Sc2Rh2Zn (C2/c)
functional: r²SCAN
mean Bader atomic volume of scandium: 11.3 Å3
mean Bader atomic volume of rhodium: 23.8 Å3
mean Bader atomic volume of zinc: 16.5 Å3

NaLiAg2Cl4 (Pmn21)
functional: r2SCAN+rVV10
abs(CQ) for Li: 0.061 MHz
highest Li NQR frequency: 0.031 MHz
electric field gradient (EFG) Vzz at silver nuclei: -0.97 ×10²¹ V/m²
electric field gradient asymmetry η at the silver nucleus: 0.00

ScMgPdCu (F-43m)
functional: r²SCAN
average volume per atom: 16 Å³ per atom

La3Cu2Zn2As4 (P-3m1)
functional: r²SCAN
mean imaginary part of the interband dielectric function from 800 to 2500 nm: 7.2

K3Tl2RhO6 (C2/m)
functional: r2SCAN shifted to the HSE06 gap
calculated absorption edge offset above Eg: 0.44 eV
direct absorption onset at α = 10 μm⁻¹: 2.66 eV
α_direct at λ = 589 nm: 0.11 per μm
photovoltaic efficiency limit of a 0.5 μm film from direct optical transitions: 14.1 %

Li11TiP5 (Cm)
functional: HSE06
calculated smallest direct band-gap energy Eg,dir: 1.57 eV
calculated energy gap including spin-orbit interaction: 1.24 eV

CaPTe3 (P21/c)
functional: r2SCAN+rVV10 shifted to the HSE06 gap
RI (long-wavelength limit): 3.11
high-frequency dielectric constant: 9.70
refractive index n (λ = 589 nm): 4.16
optical birefringence (λ → ∞): 0.172
birefringence Δn at 589 nm: 0.685
direct absorption onset at α = 1 μm⁻¹: 1.96 eV

Ba2CoTaO6 (I4/mmm)
functional: r2SCAN+U shifted to the HSE06 gap
calculated absorption edge offset above Eg: 0.06 eV
direct absorption onset at α = 10 μm⁻¹: 2.88 eV
α_direct at λ = 589 nm: 0.00 per μm
photovoltaic efficiency limit of a 0.5 μm film from direct optical transitions: 9.4 %